DFT results

Ru(0001) (clean surface), reaction Ru(tmm)(CO)3 → Ru(tmm)(CO)2* + CO* (Ru(tmm)(CO)3 = tricarbonyl(trimethylenemethane)ruthenium) at a full inhibitor layer of FC6H4NH2 (bound by FC6H4NH2 → C6H5NF* + ½ H2; 2.5 per nm²), less one molecule per cell,, A = 1.57 nm² per cell / optB88-vdW//r2SCAN+rVV10 (remark: not checked against measurements) / adsorbed-product state energy with respect to the isolated reactants -2.74 eV
amorphous Al2O3 film surface with an areal OH density of 7.2/nm², reaction MoCl5 → MoCl4* + Cl* at a full inhibitor layer of FC6H4NH2 (bound by FC6H4NH2 + OH* → C6H5NF* + H2O; 3.6 per nm²), A = 1.11 nm² per cell / r2SCAN+rVV10 (remark: not checked against measurements; one patch of a glass that a learned potential made; the slab has a lower form) / adsorbed-product state energy with respect to the isolated reactants -0.21 eV
amorphous HfO2 with 6.7 OH per nm², reaction HfCl4 → HfCl3* + Cl* at a full inhibitor layer of butyl(dimethylamino)dimethylsilane (bound by SiMe2(nBu)(NMe2) + H* → SiC6H15* + C2H7N; 2.5 per nm²), less one molecule per cell,, 1.19 nm² cell / r2SCAN+rVV10 (remark: not checked against measurements; one patch of a glass that a learned potential made) / adsorbed-product state energy with respect to the isolated reactants -1.24 eV
bare TiN(100), reaction Ru(tmm)(CO)3 → Ru(tmm)(CO)2* + CO* (Ru(tmm)(CO)3 = tricarbonyl(trimethylenemethane)ruthenium) at a full inhibitor layer of imidazole (bound by imidazole → C3H3N2* + ½ H2; 3.9 per nm²), 1.78 nm² cell / optB88-vdW//r2SCAN+rVV10 (remark: not checked against measurements; other bonds change too; the inhibitors move aside, over an unknown barrier) / adsorbed-product state energy with respect to the isolated reactants 0.77 eV
Mo(110), with half a layer of O in threefold hollows (2×1), reaction Ru(tmm)(CO)3 → RuC6H6O2* + CO* (Ru(tmm)(CO)3 = tricarbonyl(trimethylenemethane)ruthenium), 1.12 nm² cell / r2SCAN+rVV10 (remark: not checked against measurements) / adsorbed-product state energy with respect to the isolated reactants -1.22 eV
methylated amorphous SiO2 (a model of SiOCH), with 2.8 Si-CH3 and 1.4 OH per nm², carrying the product of O-H* + CoCp2 → O-Co(C5H5)* + CpH, reaction Co(C5H5)* + H2 → CoH* + CpH, A = 1.45 nm² per cell / ωB97M-V//r2SCAN+rVV10 (remark: not checked against measurements; one patch of a glass that a learned potential made; the precursor's own reaction is doubtful; the slab may have a lower form) / adsorbed-product state energy with respect to the isolated reactants 0.90 eV / ΔE_rxn (separated reactants → separated products) 1.95 eV / energy cost of desorbing the volatile by-product 1.05 eV
W(110) (clean surface), reaction MoCl5 → MoCl4* + Cl* at a full inhibitor layer of benzoic acid (bound by PhCOOH → C7H5O2* + ½ H2; 2.0 per nm²), A = 1.48 nm² per cell / rev-vdW-DF2//r2SCAN+rVV10 (remark: not checked against measurements; the inhibitors move aside, over an unknown barrier) / adsorbed-product state energy with respect to the isolated reactants -1.24 eV
β-Si3N4(0001) with 6.0 Si-H and 6.0 NH per nm², reaction MoF6 → MoF5* + F* (opening one of the surface's Si-N bonds), 1.50 nm² cell / r2SCAN+rVV10 (remark: not checked against measurements) / adsorbed-product state energy with respect to the isolated reactants 0.12 eV